Simulation summary

formula & symmetry & system & theory & result \\
\hline
InBP2 & R3m & Al substituting for In, 1 in 7 & DFT-PBEsol & cell parameter a 3.609 Å; c 18.66 Å; average distance from the dopant site to its 4 nearest neighbors 2.306 Å; change in average atomic volume -1.826 % \\
rhombohedral InGaPAs & R3m, rhombohedral & - & DFT-PBE & cell parameter a 4.131 Å; c 20.41 Å; crystallographic density D_x 4.796 g/cc; mean nearest-neighbour distance 2.506 Å; separation of the closest pair of atoms 2.479 Å \\